Hf2CrIr (P4/mmm, No. 123) by PBEsol+DMFT -> largest screened d-shell local moment in the paramagnetic phase 0.947 μB, instantaneous d-shell moment (maximum over sites) 2.172 μB, ratio of the quasiparticle effective mass to the band mass 1.638
Cr6GaP (Pm-3) by PBEsol+DMFT -> largest screened d-shell local moment in the paramagnetic phase 0.125 μB, instantaneous d-shell moment (maximum over sites) 1.942 μB, ratio of the quasiparticle effective mass to the band mass 1.263
HgCr2O4 (mercury chromite) (I41/amd, No. 141) by PBEsol+DMFT -> largest screened d-shell local moment in the paramagnetic phase 2.933 μB, instantaneous d-shell moment (maximum over sites) 3.069 μB
RuAgCo2Al4 (I4/mmm, No. 139) by PBEsol+DMFT -> largest screened d-shell local moment in the paramagnetic phase 0.169 μB, instantaneous d-shell moment (maximum over sites) 1.385 μB, ratio of the quasiparticle effective mass to the band mass 1.275
TiCr2TaC2 (P63/mmc) by PBEsol+DMFT -> largest screened d-shell local moment in the paramagnetic phase 0.353 μB, instantaneous d-shell moment (maximum over sites) 1.929 μB, ratio of the quasiparticle effective mass to the band mass 1.298
MoMn2Al5 (I4/mmm, No. 139) by PBEsol+DMFT -> largest screened d-shell local moment in the paramagnetic phase 2.045 μB, instantaneous d-shell moment (maximum over sites) 2.617 μB
NiCr2SnO6 (R3, No. 146) by PBEsol+DMFT -> largest screened d-shell local moment in the paramagnetic phase 2.932 μB, instantaneous d-shell moment (maximum over sites) 3.066 μB
Ba2PtFeZn6 (Fm-3m, No. 225) by PBEsol+DMFT -> largest screened d-shell local moment in the paramagnetic phase 0.249 μB, instantaneous d-shell moment (maximum over sites) 1.667 μB, ratio of the quasiparticle effective mass to the band mass 1.126
Co3Au3Ag2 (Pm, No. 6), constrained to the Co3Au3In2 lattice by PBEsol+DMFT -> largest screened d-shell local moment in the paramagnetic phase 1.828 μB, instantaneous d-shell moment (maximum over sites) 1.941 μB
HfMn2Cu3 (P4/mmm, No. 123), constrained to the HfMn2Zn3 lattice by PBEsol+DMFT -> largest screened d-shell local moment in the paramagnetic phase 3.620 μB, instantaneous d-shell moment (maximum over sites) 3.741 μB
CsCl-type cobalt monosilicide, uniaxially strained by -1.6% along [001] by PBEsol+DMFT -> largest screened d-shell local moment in the paramagnetic phase 0.256 μB, instantaneous d-shell moment (maximum over sites) 1.313 μB, ratio of the quasiparticle effective mass to the band mass 1.457
HfCrAu6 (P4/mmm, No. 123) by PBEsol+DMFT (remark: not the ground state) -> largest screened d-shell local moment in the paramagnetic phase 4.556 μB, instantaneous d-shell moment (maximum over sites) 4.607 μB